Calculated properties

amorphous InZnO_x (In/Zn = 1/2), O atom (bonded to 2 In and 2 Zn at 1.95 to 2.16 Å), defect-free, melt-quenched sample 5
functional: HSE06 on r2SCAN geometries
remark: such values missed their lab check; a learned potential made the glass
¹⁷O quadrupolar coupling constant C_Q: 2.45 MHz

wurtzite aluminum nitride, hafnium-magnesium pair (Hf_Al–Mg_Al), charge -1, spin 1/2, about Cs symmetry, nucleus: Al with 4 N at 1.87 to 1.91 Å, 3.25 Å from the atom with the most spin
functional: PBEsol on HSE06 geometries
remark: the isotropic part lacks core polarization
a_iso(²⁷Al): 47.5 MHz
b(²⁷Al) = (A_∥ − A_iso)/2: 1.50 MHz

amorphous multicomponent oxide with In, Ga and Zn cations in a mole ratio of 5:1:3, O atom (bonded to 3 In and 1 Zn; 3.24 Å from the defect) at an O vacancy with one H 3.7 Å away (charge +1; as H on metal; the missing O was bonded to 3 In and 1 Zn; the metals nearest to the vacant site are Zn at 1.6 Å, In at 2.1 Å, In at 2.6 Å, Zn at 3.0 Å and In at 3.0 Å)
functional: r2SCAN
remark: not checked against measurements; a learned potential made the glass; without the cell's charged background, about 0.2 eV higher per unit of positive charge; with the core hole its sign may differ
initial-state O 1s core-level binding energy shift relative to the O average in the defect-free film: -0.20 eV
defect-induced initial-state shift in the O 1s binding energy of the same atom: -0.23 eV

Ga3AlP4 (space group P-43m, No. 215), calcium replacing aluminum, ordered alloy, at the chemical-potential limit that minimizes the defect formation energy, μ_Ca = -2.4 eV and μ_Al = -1.25 eV referenced to the elements
functional: r2SCAN with HSE06 band edges + a polaron self-interaction correction
remark: not converged with the cell's size; not checked against measurements
formation energy in the 0 charge state with the Fermi level at the valence band maximum: 3.07 eV

Ca at the Ga site near the GaN(0001) interface with Al2O3 on top, in the GaN, 3.3 Å away from interface 1 with Al2O3, gallium face (0001)
functional: HISS
remark: one site in one model; a metastable level in HSE06; the same calculation in HSE06 missed its lab check
ε(0/-1) − E_VBM, GaN: 1.10 eV

4H-SiC (space group P63mc), F on C's site next to P on C's site, 4H polytype, charge +1, spin 1/2, on the quasi-cubic site of C and the quasi-cubic site of C, about C1 symmetry, nucleus: C with 4 Si at 1.87 to 1.89 Å, 4.98 Å from the atom with the most spin
functional: HSE06
A_iso(¹³C): 27.6 MHz
dipolar ¹³C hyperfine coupling constant T (A∥ = a_iso + 2T): 2.33 MHz
spin-up minus spin-down electron count in the atom's Voronoi cell: 0.026 electrons
s-orbital spin population in the atom's PAW sphere: 0.004 electrons
integrated p spin density inside the atomic PAW sphere: 0.012 electrons

otherwise unpassivated Si(001)-2×1 surface, band of the Si-H stretch of SiH bonded to two Si and Sn (one mode per cell) at the reacting site before the step H* + H* → H2(g) (at the two atoms of one dimer (Si-H and Sn-H)), simulation cell of 2.4 nm²
functional: PBEsol
ν̃_harm: 2095 1/cm

amorphous InGaO_x (In/Ga = 1/2), O atom (bonded to 3 In and 1 Ga; 2.65 Å from the defect) at interstitial H (charge -1; as H on metal; nearest metals In at 1.8 Å, Ga at 2.3 Å, Ga at 2.5 Å, In at 3.0 Å and In at 3.1 Å)
functional: r2SCAN
remark: not checked against measurements; a learned potential made the glass; usually not the lowest form at this charge; without the cell's charged background, about 0.2 eV higher per unit of positive charge; with the core hole its sign may differ
initial-state O 1s core-level binding energy shift relative to the O average in the defect-free film: 0.07 eV
defect-induced initial-state shift in the O 1s binding energy of the same atom: -0.51 eV

reaction cyclo[C(CH3)N(CH3)SiN(CH3)]* → SiN(C(CH3)(NCH3))(CH3)* on Ni/Si-terminated NiSi(010) (axes b < a < c)
functional: r2SCAN+rVV10//rev-vdW-DF2
remark: not checked against measurements
ΔE_rxn (species adsorbed separately): -0.55 eV

Ir(111) (clean surface), Si atom (in a molecule with no bond to the surface; bonded to 3 Cl and Si; one of 2 alike) of intact adsorbed Si2Cl6, θ = 0.98 nm⁻²
functional: RPBE ΔSCF on r2SCAN+rVV10 geometries
remark: its lab check passed, but had no case like this; at best metastable, as a reacted form is lower; a charge-transfer final state, so the main line may lie higher
binding energy of the Si 2p3/2 photoemission line (zero at the Fermi level, calibrated using one measured line): 102.50 eV

amorphous InGaO_x (In/Ga = 2/1), In atom (bonded to 6 O; to 5 O without the defect; 3.56 Å from the defect) at an O vacancy (charge +2; the missing O was bonded to 4 In; nearest metals In at 2.1 Å, In at 2.2 Å, In at 2.4 Å, In at 2.7 Å and In at 3.2 Å)
functional: r2SCAN
remark: not checked against measurements; a learned potential made the glass; without the cell's charged background, about 0.2 eV higher per unit of positive charge; with the core hole its sign may differ
initial-state In 1s core-level binding energy shift relative to the In average in the defect-free film: -0.39 eV
defect-induced initial-state shift in the In 1s binding energy of the same atom: -0.49 eV

m-Hf0.5Zr0.5O2 (P21/c) with 6.25% Se on the anion sublattice, unstressed, disorder represented by a single Hf16Zr16O60Se4 quasirandom cell
functional: HSE06
remark: not checked against measurements
computed electronic band gap (counting any defect levels): 2.77 eV

Al(hfac)(CH3)2 adsorbed on Rh(100), hfac: hexafluoroacetylacetonate
functional: detailed balance with unit sticking on r2SCAN+rVV10//rev-vdW-DF2
remark: the same calculation in rev-vdW-DF2 missed its lab check on binding energies
lg(k_des/s⁻¹) at T = 200 °C: -17.5
lg(k_des/s⁻¹) at T = 300 °C: -10.8
lg(k_des/s⁻¹) at T = 400 °C: -6.1

pentamolybdenum trisilicide (Mo5Si3) (space group I4/mcm, No. 140), W5Si3-type crystal, [001] shear loading on (010), cell otherwise free to relax
functional: PBEsol
remark: not checked against measurements
engineering shear strain γ at the ideal shear strength: 24.5 %

amorphous GaZnO_x (Ga/Zn = 1/5), O atom (bonded to 4 Zn; 2.50 Å from the defect) at an O vacancy (charge +2; the missing O was bonded to 4 Zn; nearest metals Zn at 1.6 Å, Zn at 1.9 Å, Zn at 2.2 Å, Zn at 2.5 Å and Zn at 3.1 Å)
functional: r2SCAN
remark: such values missed their lab check; a learned potential made the glass; includes a lasting rearrangement of the glass
¹⁷O quadrupolar coupling constant C_Q: 2.07 MHz
asymmetry parameter η of the electric field gradient tensor: 0.16

the reaction ScBr3* + Al* → ScBr2* + AlBr* on Al/Sc-terminated Al3Sc(111) precovered with 16.4 Al per nm², 1.16 nm² cell
functional: r2SCAN+rVV10//rev-vdW-DF2
remark: the same calculation in rev-vdW-DF2 missed its lab check on clean surfaces' barriers; the surface itself rearranges; the layer rearranges into a lower form than its reference
transition-state energy relative to that on the clean surface, both referenced to the gas phase: 0.76 eV

amorphous multicomponent oxide with In, Ga and Zn cations in a mole ratio of 4:1:1, O atom (bonded to 2 In and 1 Ga; 3.02 Å from the defect) at an O vacancy holding two H (charge 0; as two H on metals; the missing O was bonded to 3 In and 1 Zn; nearest metals In at 2.2 Å, Zn at 2.2 Å, In at 2.3 Å, In at 2.5 Å and Ga at 3.2 Å)
functional: r2SCAN
remark: such values missed their lab check; a learned potential made the glass
¹⁷O quadrupolar coupling constant C_Q: 4.49 MHz
asymmetry parameter η of the electric field gradient tensor: 0.33

tantalum nitride (TaN) (space group Fm-3m, No. 225), free-standing 0.64 nm thick (111) film, 5 atomic layers, Ta-terminated on both sides, T = 300 K, transport along [1-21]
functional: r2SCAN
remark: not checked against measurements
ballistic conductance per unit width for a Fermi level shift of -0.2 eV: 4.88 G₀/nm
ballistic conductance per unit width for a Fermi level shift of -0.1 eV: 5.07 G₀/nm
ballistic conductance per unit width for a Fermi level shift of +0.1 eV: 7.07 G₀/nm
ballistic conductance per unit width for a Fermi level shift of +0.2 eV: 7.55 G₀/nm

one Cr adatom at the A step of Ru(0001), the step with a square microfacet
functional: RPBE
remark: the same calculation in r2SCAN+rVV10 missed its lab check on barriers; functionals disagree on its spin
migration barrier on the upper terrace, by hopping: 0.208 eV
diffusion barrier for hopping along the lower step edge: 0.520 eV
activation energy for hopping down over the step edge, starting at the upper edge: 0.425 eV
ESB for a descending hop (descent transition state relative to terrace transition state): 0.399 eV
E_ex for descent of the step (from the upper edge): 0.470 eV
Ehrlich–Schwoebel barrier for exchange (step-descent saddle energy minus terrace saddle energy): 0.444 eV

gaseous InMe(SiMe3), name: methyl(trimethylsilyl)indium
functional: G0W0@ωB97X-D3(BJ)//ωB97X-D3(BJ)
remark: not checked against measurements
electron binding energy of occupied level 13, numbered downward from the highest with degenerate levels taken together: 22.0 eV
electron binding energy of occupied level 14, numbered downward from the highest with degenerate levels taken together: 22.9 eV
electron binding energy of occupied level 15, numbered downward from the highest with degenerate levels taken together: 23.0 eV
electron binding energy of occupied level 16, numbered downward from the highest with degenerate levels taken together: 23.4 eV
electron binding energy of occupied level 17, numbered downward from the highest with degenerate levels taken together: 23.7 eV

Ge (space group Fd-3m), ordered alloy with P on 1 of 16 Ge sites, neutral Ge15P cell of symmetry F-43m
functional: PBEsol
mean a-axis lattice parameter in terms of the host cell: 5.673 Å

tungsten carbide (WC) (space group P-6m2, No. 187), vacancy-mediated antimony diffusion, substitutional on the W site, paired with V_W
functional: r2SCAN
remark: this method missed its lab check
activation energy for diffusion with a frozen-in vacancy concentration: 3.43 eV

aminated m-HfO2(001) with 3.8 bridging NH2/nm² and 3.8 bridging OH/nm², O atom (bonded to H and C; donating an H bond to N, donating an H bond to O) of intact adsorbed acetylacetone (enol), θ = 0.95 nm⁻²
functional: r2SCAN on r2SCAN+rVV10 geometries
remark: the surface is metastable, as it has a lower form; at best metastable, as a reacted form is lower
ground-state partial charge on O from Bader analysis: -1.24 e
QTAIM charge of O in the presence of the core hole, including the hole's charge: -0.76 e
Bader electrons gained by the adsorbate upon core-hole creation (overestimates the charge transfer): 0.12

fluorine interstitial defect in a-Ga-Zn-O, Ga/Zn = 2/1, E_F = E_CBM, μ = ½E(F2)
functional: HSE06
remark: a learned potential made the glass; not checked against measurements
root-mean-square deviation of the formation energy from its site average, charge -1: 0.32 eV